Calculated properties

A Cl_S center in a sheet of SiS2 (1/24 substitution) was studied in PBE+D4, where its work function equals 3.78 eV.
Within SevenNet-l3i5 (machine-learned potential), Cd4HgZnSe3Te3 in Cm is found to have a volume of 32.1 Å³ per atom.
A neutral Al_P center (4-fold site) in monoclinic AlB4N3P2 in Cm, No. 8 (pure-element reservoirs, 30-atom supercell) was studied in PBE (remark: doubtful: it includes the strain energy of another functional's geometry), where its defect formation energy equals 1.17 eV.
Within PW91, the (11-20) surface of CaCd2As2 in P-3m1 (8.9 Å film) is found to have an electron affinity of 3.91 eV.
Within LDA, Co6MoSi6 in P6/mmm is found to have a calculated band gap of 0.00 eV.
The (010) surface of Al6P2As3Sb in Cm (6.1 Å film) was studied in PET-OMat-S+D3(BJ) (machine-learned potential), where its surface energy equals 0.92 J/m².
A neutral H_i center in body-centered cubic V (pure-element reservoirs, 32-atom supercell) was studied in LAK (remark: doubtful: it includes the strain energy of another functional's geometry), where its defect formation energy equals -0.32 eV.
Within LDA, cubic LiMg2Pt (110) in Fm-3m, No. 225 (11.3 Å slab) (remark: doubtful: it includes the strain energy of another functional's geometry) is found to have a surface energy of 1.14 J/m².
A neutral H interstitial in 6R-TaS2 in R3m (24-atom cell, Ta-rich) was studied in r2SCAN+SOC (remark: doubtful: it includes the strain energy of another functional's geometry), where its defect formation energy equals -0.46 eV.
Within HSE06@PBE, Cd3Se2Te in Cmc21 is found to have a calculated band gap of 0.94 eV.
The (010) surface of SnSi2CGe2 in Imm2 (5.8 Å film) was studied in PBEsol, where its work function equals 4.86 eV.
Within PBE0@PBE, a nanosheet of α-PbO in P4/nmm, No. 129 (layer count 2) is found to have an ionization potential of 5.36 eV.
orthorhombic WMoTe4 in Pmn2_1, No. 31 was studied in r2SCAN+rVV10, where its volume equals 26.3 Å³ per atom.
monoclinic Ti3Cr3S (010) in Cm, No. 8 (11.4 Å slab) was studied in LDA (remark: doubtful), where its mean distance to the nearest neighbour equals 2.310 Å, its distance between the film's outermost nuclei equals 10.17 Å and its shortest distance between two atoms equals 2.215 Å.
Within PBE, zincblende GaSb (110) (11.0 Å slab) is found to have a surface energy of 0.45 J/m².
Within MACE-MPA-0 (machine-learned potential), rhombohedral Ti2CN (11-20) in R-3m, No. 166 (4.5 Å slab) is found to have a surface energy of 3.41 J/m².
tetragonal TiNbN2 (001) in I4_1/amd, No. 141 (6.5 Å slab) was studied in LDA, where its density of states within about 0.2 eV of the Fermi level equals 0.548 states/eV per atom.
Within HSE06@PBE, tetragonal InGa2PAs2 in I-4m2, No. 119 is found to have a calculated band gap of 1.15 eV.
Within revPBE, columbite TiO2 (100) (6.9 Å slab) is found to have an ionization potential of 7.68 eV. When TiO2 (phase not stated) is measured, the ionisation energy is 7.3 eV.
orthorhombic PtPdGeSi (100) in Pmn2_1, No. 31 (7.2 Å slab) was studied in PBEsol, where its work function equals 4.66 eV.
A (11-20)-oriented slab of GaAlN2 (thickness ≈ 8 Å, Sc substituted for the outermost Al) was studied in PW91, where its ionization potential equals 4.47 eV.
rhombohedral B6P in R-3m, No. 166 was studied in r2SCAN, where its lattice constant a equals 5.976 Å and its lattice constant c equals 11.83 Å. Experiment gives it a = 5.984, c = 11.85 Å (rhombohedral, hexagonal axes).
The (11-20) surface of KBrF6 in R-3 (7.6 Å film) was studied in PBEsol, where its calculated band gap equals 3.88 eV.
Within PBE, a neutral Zr interstitial in ZrO2 in Pbcn (24-atom cell) is found to have a calculated widest gap near the Fermi level of 2.745 eV and a calculated gap between filled and empty levels of 0.020 eV. Experiment gives undoped ZrO2 (phase not stated) a band gap of 5.8 eV (indirect).